[GW (G0W0@PBE)] rock-salt barium monotelluride: computed direct band gap = 2.965 eV
[DFT (PBEsol)] Sr2FeVO6 [P4/mmm, No. 123]: crystallographic density Dx = 5.687 g/cc, mean nearest-neighbour (NN) spacing = 2.036 angstrom, a-axis length = 3.806 angstrom, average distance from the Sr site to its 12 nearest neighbors = 2.693 angstrom
[r²SCAN+D3(BJ)] Na4BrCl3 [Pm-3m], +4.5% biaxial strain in the (001) plane: mean atomic volume = 24.2 Å³/atom
[DFT-LDA] GaSb (gallium(III) antimonide): G_VRH = 34.59 GPa, E_Hill = 86.04 GPa, elastic constant C11 = 88.72 GPa, elastic constant C12 = 39.60 GPa, elastic constant C44 = 43.50 GPa, Voigt-Reuss-Hill Poisson ratio ν_VRH = 0.244; vs measured: shear modulus = 35.4 GPa (zincblende, isotropic polycrystal average), Young's modulus = 76 GPa (sphalerite), C11 = 88.5 GPa (single crystal, 298 K, adiabatic), C12 = 40.33 GPa (single crystal, 293 K, ultrasonic), C44 = 43.3 GPa (single crystal, 298 K, adiabatic), Poisson's ratio = 0.3 (sphalerite)